| Compound | Case | Functional | Remark | Electric quadrupole coupling constant C_Q of the O-17 nucleus [MHz] | Quadrupolar asymmetry parameter ηQ |
|---|---|---|---|---|---|
| amorphous InGaZnO4 | O atom (neighbours Zn at 1.99 Å (which has 4 O), In at 2.01 Å (5 O), In at 2.18 Å (6 O); 3.32 Å from the defect) at an O vacancy (charge 0; the missing O was bonded to 1 In and 3 Zn; nearest metals Zn at 1.6 Å, In at 1.7 Å, Zn at 1.8 Å, Zn at 2.8 Å and Zn at 3.3 Å) | HSE06 on r2SCAN geometries | such values missed their lab check; a learned potential made the glass; includes a lasting rearrangement of the glass | 3.80 | 0.73 |